Calculated properties

Co2Cu4AgPt (space group Pmm2) by OFR2 -> computed energy gap 0.00 eV
CdZn4O5 (space group I4/mmm), +2% biaxial strain parallel to (001) by mBJ -> computed energy gap 2.07 eV